Simulation summary

Task: estimate the PBE0-D3(BJ)//ωB97X-D3(BJ) result for dissociative ionization of gaseous HSCH₂CH₂SH by electron impact to give CH₂CH₂SH + SH⁺ + 2 e⁻ (parent molecule: 1,2-ethanedithiol) (remark: not checked against measurements).
Answer: thermochemical threshold energy at 0 K 13.42 eV

Q: What does ωB97M-V//ωB97X-D3(BJ) give for electron-impact ion-pair formation from gas-phase MgF(NH₂) giving Mg(NH₂)⁺ and F⁻ (remark: not checked against measurements)?
A: The thermochemical threshold energy at 0 K is 9.78 eV.

Q: What does ωB97M-V//ωB97X-D3(BJ) give for the gas-phase dissociative ionization e⁻ + TaCl2(OEt) → TaCl(OEt)⁺ + Cl + 2 e⁻ (remark: not checked against measurements; spin-contaminated; a ground state's spin is unsure)?
A: The thermochemical threshold energy at 0 K is 11.92 eV.

Task: estimate the PBE0-D3(BJ)//ωB97X-D3(BJ) result for e + ClF → Cl+ + F- + e (ion-pair production, gas phase) (remark: not checked against measurements).
Answer: thermochemical threshold energy at 0 K 12.30 eV